crystal	space group	case	functional	remark	result
single bismuth adatom at a close-packed step of Nb(110)	-	-	DFT (PBEsol)	-	ΔE(terrace → step foot) -0.864 eV
unsupported monolayer h-BN	-	one impact of a neutral 5 eV Cl atom, incident along the normal, on a line that passes 0.71 Å from B at the top and 0.73 Å from N at the top, slab at 0 K, depths below the host's highest atom, negative above it	r2SCAN molecular dynamics	one trajectory, not a mean	E_kin of the slab at 165.9 fs 1.97 eV; E_kin of the slab at 207.8 fs 2.65 eV
ordered Hf₀.₅Zr₀.₅O₂	Pc	silicon on the hafnium site next to tungsten on the hafnium site, polar orthorhombic phase, Hf and Zr in alternate (001) planes, charge 0, spin 1, about C1 symmetry, nucleus: Zr with 7 O at 2.11 to 2.30 Å, 3.36 Å from the atom with the most spin	r2SCAN on HSE06 geometries	hardly checked against measurements for such a metal; the isotropic part lacks core polarization; in a test radical the isotropic part was over 25% off the all-electron value	axial hyperfine parameter b of ⁹¹Zr (defined by A∥ = a + 2b) -0.47 MHz
Li-for-W substitution in amorphous W₃₆Si₁₄N₅₀	-	mean over sites	PBEsol on r2SCAN geometries	not checked against measurements; a learned potential made the glass; the glass settled further at some sites; sites were chosen for an easy hop of the host's atom	barrier to jump into a neighbouring W vacancy 0.36 eV
reaction in water of the OH⁻ anion with the silicon nitride model compound Si(OH)₃-NHSiH₃ to break the Si–N bond	-	4 further explicit waters, etchant at 1 mol/L, associative path	LC-ωPBE-D3(BJ)/SMD//B3LYP-D4	this method missed its lab check; ωB97M-V's Si-N barriers are far below those from measured etch rates	free energy of activation ΔG_act (25 °C, max. rise from reactants or any prior minimum) 61.5 kJ mol⁻¹; decadic logarithm of the Eyring–Polanyi rate per bond in s⁻¹ at 25 °C with etchant at 1 mol dm⁻³ 2.0
Ga7AlAs8	F-43m	Pd on Al's site, an ordered alloy	r2SCAN with HSE06 band edges	spin-orbit coupling matters here, and is left out; less sure for a partly filled d or f shell	(0/1-) charge transition level above the VBM 0.70 eV; (0/1-) charge transition level below the CBM 0.79 eV
the reaction SiCl4* → SiCl3* + Cl* on Si-terminated TaSi2(10-12) precovered with 3.9 N(CH3)2 per nm²	-	1.53 nm² cell	rev-vdW-DF2	the barrier may be too low, as DFT didn't follow the whole path	stretched Si-Cl bond length in the TS geometry (bond breaking) 2.58 Å; transition-state imaginary-mode wavenumber with immobile slab atoms, sign dropped 167 cm-1; net charge on the adsorbate at the saddle point (Bader partitioning) -0.71 e; ZPE difference between transition state and initial state -0.05 eV
diffusion of Si along the Σ3 (112) symmetric tilt grain boundary with a [11̄0] tilt axis in bcc W	-	-	DFT (PBEsol)	the same calculation in r2SCAN missed its lab check	segregation energy referenced to the solute's lowest-energy site in bulk W (negative values favor segregation) -0.33 eV
ZrB2	P6/mmm	Cl trapped at a vacancy of B	DFT (r2SCAN)	not checked against measurements	log10 of the vacancy-to-host-atom ratio at which half of the chlorine is trapped at 100 °C -87.1; log10 of the vacancy-to-host-atom ratio at which half of the chlorine is trapped at 400 °C -48.6; log10 of the vacancy-to-host-atom ratio at which half of the chlorine is trapped at 800 °C -30.8
gaseous Co(OAc)2	-	name: bis(acetato)cobalt	binary-encounter-Bethe (BEB) theory on G0W0 levels//ωB97X-D3(BJ)	not checked against measurements	ionization rate constant Kiz for Maxwellian electrons at Te = 2 eV 2.2e-16 m³/s; ionization rate constant Kiz for Maxwellian electrons at Te = 3 eV 2.2e-15 m³/s; ionization rate constant Kiz for Maxwellian electrons at Te = 5 eV 1.7e-14 m³/s; ionization rate constant Kiz for Maxwellian electrons at Te = 10 eV 1e-13 m³/s
SiH₂CH₃(ads) → CH₃(ads) + SiH₂(ads) on Mo/Si-terminated t-MoSi₂(110)	-	-	rev-vdW-DF2	-	stretched C-Si bond length in the TS geometry (bond breaking) 2.46 Å; transition-state imaginary-mode wavenumber with immobile slab atoms, sign dropped 176 cm-1; net charge on the adsorbate at the saddle point (Bader partitioning) -0.35 e; ZPE difference between transition state and initial state -0.04 eV
(101̄0) surface of α-quartz SiO₂ bearing 7.6 vicinal silanols per nm²	-	gain peak (mostly the antisymmetric deformation of CH3 bonded to Si) in the infrared difference spectrum (after less before, reacting groups only, field normal to the surface, 20 cm-1 line width) of the step O-H* + SiMe3(NMe2) → O-SiMe3* + HNMe2, 1.3 nm² cell	r2SCAN+rVV10	not checked against measurements; the product may have lower forms	height-matched single-line IR intensity gained per simulation cell 8.5 km/mol
oxidative addition reaction Pt(CH₃)₂(CO)₂ + CH₄ → PtH(CH₃)₃(CO)₂ in the gas phase	-	-	ωB97X-D3(BJ)	the path may end in a higher isomer of the product	Hirshfeld charge on Pt in the product 0.41 e
4H-SiC	P63mc	S on C's site next to vanadium (V, which isn't a vacancy) on Si's site, 4H polytype, charge 0, spin 3/2, on the quasi-cubic site of C and the quasi-cubic site of Si, about Cs symmetry, nucleus: Si with 4 C at 1.83 to 1.93 Å, 2.71 Å from the atom with the most spin, mean of 2 alike	r2SCAN on HSE06 geometries	the isotropic part lacks core polarization	isotropic HFCC of ²⁹Si -8.96 MHz; silicon-29 dipolar hyperfine coupling constant (A∥ − A_iso)/2 -0.41 MHz
clean Pt(111)	-	ordered monolayer of the amine C12H27N (R-NH2 → RNH2*, R = dodecyl)	optB88-vdW on rev-vdW-DF2 geometries	this kind of calculation missed its lab check	packing density with the lowest energy per molecule among 3.75, 4.28 and 5 3.75 molecules/nm²
a 5-atom Re cluster on bare C54-TiSi2(001)	-	lowest form found, unreacted with the surface	RPBE	the same calculation in r2SCAN+rVV10 missed its lab check; rests on an intact structure that is metastable against reacting with the surface; the thin slab distorts; the surface is metastable, as it has a lower form	Eb = [n E_adatom/slab − E_cluster/slab − (n − 1) E_slab]/n 0.81 eV; E_detach (one atom to an isolated adatom) 0.66 eV; E_form per atom (vs. bulk metal) 1.24 eV; per-atom atomisation energy of the adsorbed cluster into gas-phase atoms, leaving the clean slab 5.80 eV; binding energy relative to separate adsorbed clusters of 3 and 2 atoms (positive if bound) 2.07 eV
zinc-blende GaP	F-43m	Mg on Ga's site next to interstitial H, charge 0, Cs symmetry, local vibrational mode: the 4th highest of 6, mainly a stretch of P-Mg	DFT (r2SCAN)	the cell may be too small	harmonic wavenumber 455 cm-1; harmonic wavenumber ν̃ of the ²⁶Mg-labelled defect (²⁶Mg replacing ²⁴Mg) 447 cm-1
Zn2SnO4 (P4122) with Ce on 6.25% of the Sn sites (7.7×10²⁰ cm⁻³)	-	periodic array of neutral dopants, at the undoped r2SCAN lattice, no spin-orbit coupling	TASK on r2SCAN geometries	not checked against measurements	conduction-band velocity normalised to the undoped value, after correction for supercell folding, at the energy to which one electron per dopant would fill the band 0.99; conduction-band unfolding weight at the nominal Fermi energy for one electron per impurity 91 %; relative Ce weight in conduction-band states at the one-electron-per-dopant filling level 2.2 %; percentage contribution of the replaced atom to the undoped conduction band, at the level it would fill to if each dopant gave one electron 1.5 %
sapphire (aluminium oxide)	-	lanthanum on the aluminum site next to a native oxygen interstitial, in its lowest form at each charge	DFT (r2SCAN)	not checked against measurements	relaxation volume ΔV_rel of the -2 charge state, Fermi energy at the valence band edge 29.3 Å3; V_rel (q = -2, EF = CBM) 13.4 Å3; ∂E^f/∂ε_biax, (001) plane, tensile ε > 0, q = -2, EF = VBM -1104 meV/%; strain derivative of the defect formation energy for uniaxial stress along [100] (tensile strain positive), charge state -2, EF at the VBM, minimum over defect orientations -417 meV/%; max ∂E_form/∂ε for [100] uniaxial stress, tension positive, maximum taken over orientations, charge state q = -2, εF = VBM -367 meV/%
reaction of InF₃ with H₂O₂ to form In(OOH)F₂ and HF in the gas phase	-	-	PW6B95-D3(BJ)//ωB97X-D3(BJ)	-	ΔrH(298 K) 22.9 kJ mol⁻¹
indium zinc oxide (amorphous, 5 In per 1 Zn)	-	O atom (bonded to 4 In; 2.58 Å from the defect) at an O vacancy holding one H (charge +1; as H on metal; the missing O was bonded to 4 In; nearest metals In at 2.0 Å, In at 2.4 Å, In at 2.4 Å, In at 2.9 Å and In at 3.4 Å)	LAK on r2SCAN geometries	such values missed their lab check; a learned potential made the glass	¹⁷O quadrupolar coupling constant C_Q 0.76 MHz
clean Re(0001)	-	ordered monolayer of the phosphonic acid C8H19O3P (R-PO(OH)2 → RPO3H* + ½ H2, R = octyl), 4.36 molecules per nm², 2 per cell	optB88-vdW on rev-vdW-DF2 geometries	this kind of calculation missed its lab check; such changes were mostly too negative; noisy by about 0.05 eV	change in work function after coating (Δφ) -2.53 eV
gallium zinc oxide (amorphous, 1 Ga per 1 Zn)	-	Ga atom (bonded to 4 O; 2.95 Å from the defect) at interstitial H (charge -1; as a hydroxyl; nearest metals Zn at 2.5 Å, Ga at 2.5 Å, Zn at 2.5 Å, Ga at 2.6 Å and Ga at 3.0 Å)	DFT (r2SCAN)	not checked against measurements; a learned potential made the glass; metals trap two of the electrons; includes a lasting rearrangement of the glass; without the cell's charged background, about 0.2 eV higher per unit of positive charge; with the core hole its sign may differ	ΔEB(Ga 1s, initial state) with respect to the pristine-film Ga average -0.18 eV; initial-state chemical shift of the Ga 1s XPS binding energy from the same atom's defect-free value 0.33 eV
RuO₃* → RuO₂* + O* on Ru(0001) precovered with 15.7 Si/nm²	-	1.02 nm² cell	harmonic transition-state theory on rev-vdW-DF2	this method missed its lab check on clean surfaces' barriers; the barrier may be far too high, as the path may not begin at the reactant's lowest pose; the layer is metastable; only an estimate, as no saddle converged	log10 of the backward rate constant in site⁻¹ s⁻¹ at 300 °C and unit coverages 0.8